ZnNiPtO$_{4}$ in Imma, no. 74
functional: r²SCAN+U and HSE06
band center of the strongest IR absorption: 546 cm-1
maximum IR mode intensity: 1080 km/mol
total infrared intensity: 3164 km/mol
frequency of the highest polar LO mode: 675 cm-1

Ca$_{2}$CuZn$_{2}$P$_{3}$ in P6$_{3}$/mmc, no. 194
functional: DFT (r2SCAN)
band center of the strongest IR absorption: 272 cm-1
maximum IR mode intensity: 1617 km/mol
total infrared intensity: 3675 km/mol
frequency of the highest polar LO mode: 335 cm-1

ZrGe2O6 in P-31m
functional: DFT (r2SCAN)
band center of the strongest IR absorption: 469 cm-1
maximum IR mode intensity: 3122 km/mol
total infrared intensity: 9814 km/mol
frequency of the highest polar LO mode: 776 cm-1

SrPd2S4 in P21/m
functional: DFT (r2SCAN)
band center of the strongest IR absorption: 467 cm-1
maximum IR mode intensity: 166 km/mol
total infrared intensity: 960 km/mol
frequency of the highest polar LO mode: 474 cm-1

CaHfSi$_{2}$O$_{7}$ in C2, no. 5
functional: DFT (r2SCAN)
band center of the strongest IR absorption: 926 cm-1
maximum IR mode intensity: 2222 km/mol
total infrared intensity: 9957 km/mol
frequency of the highest polar LO mode: 1097 cm-1

Cs$_{3}$In$_{2}$Br$_{9}$ in P6$_{3}$/mmc, no. 194
functional: r²SCAN+rVV10 and r²SCAN
band center of the strongest IR absorption: 207 cm-1
maximum IR mode intensity: 392 km/mol
total infrared intensity: 994 km/mol
frequency of the highest polar LO mode: 223 cm-1

tetragonal K₂PtCl₄ in No. 123
functional: r²SCAN+rVV10 and r²SCAN
band center of the strongest IR absorption: 315 cm-1
maximum IR mode intensity: 140 km/mol
total infrared intensity: 441 km/mol
frequency of the highest polar LO mode: 326 cm-1

BaSr(CO3)2 in C2/c
functional: DFT (r2SCAN)
band center of the strongest IR absorption: 1399 cm-1
maximum IR mode intensity: 2856 km/mol
total infrared intensity: 6793 km/mol
frequency of the highest polar LO mode: 1548 cm-1

Nb$_{2}$O$_{5}$ (niobium(V) oxide) in P2$_{1}$2$_{1}$2$_{1}$, no. 19
functional: DFT (r2SCAN)
band center of the strongest IR absorption: 543 cm-1
maximum IR mode intensity: 2305 km/mol
total infrared intensity: 13206 km/mol
frequency of the highest polar LO mode: 968 cm-1

Zr3O3N2 in Cmc21
functional: DFT (r2SCAN)
band center of the strongest IR absorption: 442 cm-1
maximum IR mode intensity: 3762 km/mol
total infrared intensity: 13573 km/mol
frequency of the highest polar LO mode: 863 cm-1

C$_{8}$H$_{14}$O$_{12}$Sr$_{2}$ in P2$_{1}$/c, no. 14
functional: r²SCAN+rVV10 and r²SCAN
band center of the strongest IR absorption: 3228 cm-1
maximum IR mode intensity: 3722 km/mol
total infrared intensity: 20288 km/mol
frequency of the highest polar LO mode: 3639 cm-1

AgGaTeS in I212121
functional: r²SCAN+rVV10 and r²SCAN
band center of the strongest IR absorption: 325 cm-1
maximum IR mode intensity: 237 km/mol
total infrared intensity: 940 km/mol
frequency of the highest polar LO mode: 350 cm-1

ZnV3O7 in P-1
functional: r²SCAN+U and HSE06
band center of the strongest IR absorption: 285 cm-1
maximum IR mode intensity: 2576 km/mol
total infrared intensity: 14642 km/mol

CdV$_{2}$(P$_{2}$O$_{7}$)$_{2}$ in P$\bar{1}$, no. 2
functional: r²SCAN+U and HSE06
band center of the strongest IR absorption: 1057 cm-1
maximum IR mode intensity: 2961 km/mol
total infrared intensity: 19963 km/mol
frequency of the highest polar LO mode: 1311 cm-1

Li$_{2}$NiO$_{3}$ in C2/m, no. 12
functional: r²SCAN+U
band center of the strongest IR absorption: 571 cm-1
maximum IR mode intensity: 617 km/mol
total infrared intensity: 3585 km/mol
frequency of the highest polar LO mode: 697 cm-1

K$_{2}$ZnCr$_{4}$O$_{14}$·2H$_{2}$O in P$\bar{1}$, no. 2
functional: DFT (r2SCAN)
band center of the strongest IR absorption: 750 cm-1
maximum IR mode intensity: 3895 km/mol
total infrared intensity: 16553 km/mol
frequency of the highest polar LO mode: 3554 cm-1

V$_{2}$Si$_{4}$O$_{11}$ in P$\bar{1}$, no. 2
functional: r²SCAN+U and HSE06
band center of the strongest IR absorption: 1074 cm-1
maximum IR mode intensity: 2219 km/mol
total infrared intensity: 14699 km/mol
frequency of the highest polar LO mode: 1282 cm-1

RbPbPS$_{4}$ in P2$_{1}$2$_{1}$2$_{1}$, no. 19
functional: r²SCAN+rVV10 and r²SCAN
band center of the strongest IR absorption: 544 cm-1
maximum IR mode intensity: 432 km/mol
total infrared intensity: 2142 km/mol
frequency of the highest polar LO mode: 587 cm-1

Li$_{4}$P$_{2}$O$_{7}$ (lithium diphosphate) in P$\bar{1}$, no. 2
functional: DFT (r2SCAN)
band center of the strongest IR absorption: 911 cm-1
maximum IR mode intensity: 1042 km/mol
total infrared intensity: 7297 km/mol
frequency of the highest polar LO mode: 1256 cm-1

BaSrSiO4 in P212121
functional: DFT (r2SCAN)
band center of the strongest IR absorption: 931 cm-1
maximum IR mode intensity: 753 km/mol
total infrared intensity: 4354 km/mol
frequency of the highest polar LO mode: 1005 cm-1

CsMnF4 in P4/n
functional: r²SCAN+U and HSE06
band center of the strongest IR absorption: 533 cm-1
maximum IR mode intensity: 550 km/mol
total infrared intensity: 1600 km/mol
frequency of the highest polar LO mode: 687 cm-1

RhSbAs in P2$_{1}$/c, no. 14
functional: DFT (r2SCAN)
band center of the strongest IR absorption: 214 cm-1
maximum IR mode intensity: 461 km/mol
total infrared intensity: 1249 km/mol
frequency of the highest polar LO mode: 282 cm-1

NaTl$_{2}$MoF$_{6}$ in Fm$\bar{3}$m, no. 225
functional: r²SCAN+U and HSE06
band center of the strongest IR absorption: 469 cm-1
maximum IR mode intensity: 1158 km/mol
total infrared intensity: 2194 km/mol
frequency of the highest polar LO mode: 520 cm-1

Ga$_{3}$AsTeSe$_{2}$ in Cm, no. 8
functional: r²SCAN+rVV10 and r²SCAN
band center of the strongest IR absorption: 279 cm-1
maximum IR mode intensity: 255 km/mol
total infrared intensity: 1324 km/mol
frequency of the highest polar LO mode: 297 cm-1

melanothallite (Cu$_{2}$OCl$_{2}$)
functional: r²SCAN and HSE06
band center of the strongest IR absorption: 531 cm-1
maximum IR mode intensity: 268 km/mol
total infrared intensity: 950 km/mol
frequency of the highest polar LO mode: 585 cm-1

BaLaGa3O7 in Cmm2
functional: DFT (r2SCAN)
band center of the strongest IR absorption: 516 cm-1
maximum IR mode intensity: 885 km/mol
total infrared intensity: 7317 km/mol
frequency of the highest polar LO mode: 824 cm-1

Y$_{2}$SnF$_{8}$ in C2/m, no. 12
functional: DFT (r2SCAN)
band center of the strongest IR absorption: 162 cm-1
maximum IR mode intensity: 611 km/mol
total infrared intensity: 3902 km/mol
frequency of the highest polar LO mode: 494 cm-1

Ag$_{2}$In$_{2}$SiSe$_{6}$ in Cc, no. 9
functional: r²SCAN+rVV10 and r²SCAN
band center of the strongest IR absorption: 435 cm-1
maximum IR mode intensity: 357 km/mol
total infrared intensity: 2041 km/mol
frequency of the highest polar LO mode: 463 cm-1

MgMnO(PO$_{4}$) in Cc, no. 9
functional: r²SCAN+U and HSE06
band center of the strongest IR absorption: 637 cm-1
maximum IR mode intensity: 1262 km/mol
total infrared intensity: 6703 km/mol
frequency of the highest polar LO mode: 1150 cm-1

KHAs$_{2}$O$_{6}$ in P2$_{1}$/c, no. 14
functional: DFT (r2SCAN)
band center of the strongest IR absorption: 3225 cm-1
maximum IR mode intensity: 1816 km/mol
total infrared intensity: 7733 km/mol
frequency of the highest polar LO mode: 3266 cm-1

SrMgTe2 in R-3m
functional: r²SCAN+rVV10 and r²SCAN
band center of the strongest IR absorption: 149 cm-1
maximum IR mode intensity: 845 km/mol
total infrared intensity: 1264 km/mol
frequency of the highest polar LO mode: 244 cm-1

Cs$_{3}$ZnBr$_{5}$ in I4/mcm, no. 140
functional: r²SCAN+rVV10 and r²SCAN
band center of the strongest IR absorption: 215 cm-1
maximum IR mode intensity: 172 km/mol
total infrared intensity: 523 km/mol
frequency of the highest polar LO mode: 231 cm-1